Simulation summary

According to HSE06 ΔSCF on r²SCAN geometries, a defect pair of gallium at the aluminum position and oxygen at the nitrogen position in AlN (charge -1, atom: Ga with 3 N at 2.04 to 2.06 Å, part of the defect) (remark: such values missed their lab check, which had only other elements) has a Ga 2p XPS chemical shift vs. Ga on the Al site (q = 0) of -1.57 eV.
At the LDA level, a (111) superlattice of perovskite SrTiO3 and LaScO3 (1 and 1 cation planes in turn, stress-free, space group Pc, pseudocubic axes a ≤ b ≤ c, single domain at 0 K and fixed strain) (remark: the same calculation in r2SCAN+rVV10 missed its lab check; the cell is polar, so this may be a frozen ferroelectric's response; omits the quantum motion that keeps real SrTiO3 non-polar) shows a ⟨ε_s⟩ of 39.9, a static dielectric constant perpendicular to the layers of 41.2, an a-axis static dielectric constant of 40.5, a static ε_r along b of 39.6 and a static relative permittivity along the c axis of 39.6.
At the HSE06 level, near-interfacial V_O defect with one N atom added, a-HfO2 on a-InGaZn4O7 (within non-crystalline InGaZn4O7, 2.7 Å from interface no. 1) (remark: one site in one model; includes a wider rearrangement of the stack; this method missed its lab check) shows an E(+3/+2) − E_V, with E_V of amorphous InGaZn4O7 of 1.47 eV.
According to r2SCAN, the hcp Ru(0001) / 7.3 C atoms per nm² / CsCl-type NiAl(110) junction (listed from the bottom up, matched at 13:7 surface cells, strained by up to 1.1%, close-packed rows parallel) (remark: an idealized interface; a lower structure may exist) has an average Bader charge per C atom in the interlayer of -0.92 e, a d_min(C-Al) of 2.18 Å, a d_min(C-Ni) of 1.87 Å and a d_min(C-Ru) of 1.95 Å.
At the PBEsol level, wurtzite Al0.75Sc0.25N with substitutional Ca (4.17% of cations) and substitutional O (4.17% of anions) (zero stress, one Al34Sc12Ca2N46O2 special quasirandom structure (SQS)) shows an open-circuit longitudinal sound velocity along the c axis of 8.78 km s⁻¹.
At the transition-state theory on ωB97M-V//r²SCAN+rVV10 level, bis(ethylcyclopentadienyl)ruthenium adsorbed on a full inhibitor layer of butanoic acid (bound by nPrCOOH + NH2* → C4H7O2* + NH3; 4.3 per nm²) on a-Si3N4 with 4.3 NH2/nm² and 4.3 NH/nm² (cell footprint 1.16 nm²) (remark: not checked against measurements; one patch of a glass that a learned potential made; the slab has a lower form; with estimated vibrations) shows an Arrhenius E_a for molecular desorption at 250 °C of 0.87 eV, a log10 of the molecular desorption rate constant in s⁻¹ at 150 °C of 7.8, a log10 of the molecular desorption rate constant in s⁻¹ at 250 °C of 9.9 and a log10 of the molecular desorption rate constant in s⁻¹ at 350 °C of 11.2.
According to r²SCAN-D4//ωB97X-D3(BJ), the gas-phase dissociative electron attachment e⁻ + RhCp(CO)(SMe2) → Rh(CO)(SMe2)⁻ + Cp (remark: not checked against measurements) has a reaction threshold energy from thermochemistry at 0 K of 2.26 eV.
At the LAK on r²SCAN geometries level, an H atom (neighbours Ga at 1.58 Å (which has 3 O), In at 2.21 Å (4 O); nearest O at 2.72 and 2.76 Å) at an O vacancy holding one H (charge -1; as H on metal; the missing O was bonded to 2 In and 1 Ga; nearest metals Ga at 1.6 Å, In at 2.3 Å, Ga at 3.3 Å, In at 3.6 Å and In at 3.7 Å) in amorphous InGaZnO4 of low density (4.75 g/cm³) (remark: such values missed their lab check, which had only other elements; a learned potential made the glass; metals trap two of the electrons, and in HSE06 such forms are almost never as stable as charge +1) shows a ²H NMR quadrupolar coupling parameter C_Q of 0.088 MHz and a η (EFG) of 0.07.
According to r²SCAN+rVV10, MoO2Cl2 adsorbed on a full inhibitor layer of butanal (bound by butanal + H* → C4H9O*; 3.0 per nm²) on monoclinic ZrO2(-111), hydroxylated (4.5 bridging OH per nm²) (cell footprint 1.33 nm²) (remark: not checked against measurements; it binds more strongly between the inhibitors) has an adsorption energy of the intact molecule, negative when bound of -1.43 eV.
At the r²SCAN with semicore states level, an O atom (bonded to 1 In, 1 Ga and 2 Zn at 1.90 to 2.27 Å) in amorphous 4:2:3 indium-gallium-zinc oxide (non-defective cell, melt-quench realization 3) (remark: such values missed their lab check; a learned potential made the glass) shows a ¹⁷O NMR quadrupolar coupling parameter C_Q of 1.75 MHz.
At the r2SCAN level, N on C's site next to O on C's site in 4H-SiC in P63mc (4H polytype, charge +1, on the C site with 4 Si at 1.89 Å) shows a Bader charge of one Si atom 1.8 Å from the defect center of 2.06 e, an average net Bader charge of 2 silicon atoms at a distance of 2.2 Å from the defect centre of 2.80 e, an average net Bader charge of 2 carbon atoms at a distance of 2.5 Å from the defect centre of -2.74 e, an average net Bader charge of 2 silicon atoms at a distance of 2.5 Å from the defect centre of 2.81 e, a Bader charge of one Si atom 3.1 Å from the defect center of 2.80 e and an average net Bader charge of 2 carbon atoms at a distance of 3.5 Å from the defect centre of -2.71 e.
According to ωB97X-D3(BJ), gaseous Zr(SH)2⁻ (doublet, anion of: bis(sulfanyl)zirconium) has a net Hirshfeld charge on the Zr atom of -0.23 e, a Hirshfeld charge on each SH ligand of -0.38 e, a Hirshfeld atomic spin population of zirconium of 0.97 and a Hirshfeld spin population on each sulfanyl ligand of 0.01.
At the PBEsol level, AuLaGe in No. 186 (after r2SCAN structural relaxation) shows a ballistic conductance per unit area across the (0001) plane of 0.0648 ×10¹⁵ S/m², a ballistic conductance per unit area across the (10-10) plane of 0.122 ×10¹⁵ S/m², a ballistic conductance per unit area across the (11-20) plane of 0.121 ×10¹⁵ S/m² and a ballistic conductance per unit area across the (10-11) plane of 0.117 ×10¹⁵ S/m².
According to r²SCAN+rVV10, layered hexagonal (held flat) Al0.67Sc0.33N with Ga on 8.33% of the cation sites (stress-free, one quasi-random Al28Sc16Ga4N48 cell) has an average Bader charge per Al atom of 2.51 e, an average Bader charge per Sc atom of 1.88 e, an average Bader charge per Ga atom of 1.67 e and an average Bader charge per N atom of -2.23 e.
At the PBE0-D3(BJ)//ωB97X-D3(BJ) level, the gas-phase dissociative electron attachment e⁻ + SnCl3(NEtMe) → SnCl2(NEtMe) + Cl⁻ (remark: not checked against measurements) shows a reaction threshold energy from thermochemistry at 0 K of -0.32 eV.
According to LAK on r²SCAN geometries, an O atom (bonded to 1 In, 1 Ga and 1 Zn; 2.99 Å from the defect) at interstitial H (charge -1; as H on metal; nearest metals Ga at 1.6 Å, In at 2.2 Å, Zn at 3.2 Å, Zn at 3.3 Å and Zn at 3.3 Å) in amorphous 3:1:2 indium-gallium-zinc oxide (remark: such values missed their lab check; a learned potential made the glass; usually not the lowest form at this charge) has a ¹⁷O NMR quadrupolar coupling parameter C_Q of 3.60 MHz.
At the HSE06-D3(BJ)//r²SCAN+rVV10 level, the reaction O-H* + Hf(OtBu)4 → O-Hf(OtBu)3* + tBuOH (Hf(OtBu)4 = tetrakis(tert-butoxo)hafnium) at a full inhibitor layer of (dimethylamino)trimethylsilane (bound by SiMe3(NMe2) + H* → SiC3H9* + C2H7N; 2.5 per nm²), less one molecule per cell, on amorphous HfO2 with 6.7 OH per nm² (1.19 nm² cell) (remark: not checked against measurements; one patch of a glass that a learned potential made) shows an apparent activation energy relative to the separated reactants of 0.17 eV, a change in transition-state energy due to the inhibitor (inhibited − uninhibited, most favorable site on each) of 2.30 eV, a reaction energy from the separated reactants to the adsorbed products of -0.04 eV and a net reaction energy with reactants and products at infinite separation of -0.57 eV.
At the PBEsol + transition-state theory with r²SCAN vibrations level, a vacant Rh site on the (100) surface of B20-phase RhSi with mixed Rh/Si termination (unreconstructed, termination with the lowest surface energy) (remark: the same calculation in r2SCAN missed its lab check on pure metals' adatoms) shows a log₁₀ defect diffusivity (cm²/s) at 300 °C along the slower of two perpendicular in-plane axes of -23.9, a log10 of the surface mass-transport diffusivity δD (cm³/s) at 100 °C along the slower of two perpendicular surface axes of the stoichiometric crystal of -58.1, a log10 of the surface mass-transport diffusivity δD (cm³/s) at 300 °C along the slower of two perpendicular surface axes of the stoichiometric crystal of -40.8 and a log10 of the surface mass-transport diffusivity δD (cm³/s) at 400 °C along the slower of two perpendicular surface axes of the stoichiometric crystal of -36.0.
At the r²SCAN-D4//ωB97X-D3(BJ) level, the gas-phase electron-impact dissociative ionization e + AlH3(OH2) → AlH2(OH2)⁺ + H + 2e (remark: not checked against measurements) shows a reaction threshold energy from thermochemistry at 0 K of 9.30 eV.
According to LDA on PBEsol geometries, randomly placed Co atoms on Al sites in CoAl in Pm-3m (6.1 per 100 lattice sites, or 12% of the Al sites, begun with parallel moments) has a site-averaged absolute magnetic moment of 0.19 μ_B and a largest local magnetic moment magnitude of 1.65 μ_B.
At the HISS level, a regular Al-O bond near the interface of amorphous Al2O3 on amorphous InGaZnO4 (0.1 Å into the amorphous InGaZnO4 from interface 1, total charge 0, reaction: Al-O + H2 → Al-H + H-O) (remark: one path at one site in one model; the bonds that change differ from those named; not checked against measurements) shows an E_IS relative to neutral site + H2(g) of 0.54 eV and a final-state energy on the reaction path, measured from the unreacted neutral site and isolated H2 of 2.26 eV.
At the r²SCAN+rVV10 level, the removal of one surface atom as H2O(g) on initially clean wurtzite ZnO(10-10) surface after adsorption of 4.5 H atoms per nm² (simulation cell with a 1.34 nm² cross-section parallel to the surface) (remark: not checked against measurements; an upper bound) shows a removal energy at the easiest site found, with any ligands taken from the surface of 1.59 eV.
According to LAK on r²SCAN geometries, a Zn atom (bonded to 3 O and 1 H; to 4 O without the defect; 1.69 Å from the defect) at an O vacancy holding one H (charge -1; as H on metal; the missing O was bonded to 1 In and 3 Zn; nearest metals In at 1.9 Å, Zn at 1.9 Å, Zn at 2.3 Å, Zn at 2.4 Å and Zn at 3.6 Å) in In-Zn-O in the amorphous phase (In:Zn at. ratio 1:2) (remark: such values missed their lab check; a learned potential made the glass; it may ionize in a larger cell; metals trap two of the electrons, and in HSE06 such forms are almost never as stable as charge +1) has an electric quadrupole interaction constant C_Q(⁶⁷Zn) of 11.3 MHz.
According to r²SCAN+rVV10, one CH4 molecule in phosphosilicate glass (PSG) with P:Si = 1:8 (Si32P4O74 model) (at the transition state in one cell's bottleneck window, ringed by 9 silicon, 1 phosphorus and 10 oxygen atoms, centered 2.12 Å from the nearest atom of the unperturbed matrix, closest approach 2.07 Å between hydrogen and oxygen) (remark: the glass is a bond-switching model) has an overall charge on the molecule by Bader partitioning of 0.01 e, a maximum bond length in the molecule of 1.089 Å, a maximum atomic displacement of the glass of 0.71 Å and a glass deformation energy E_def of 0.75 eV.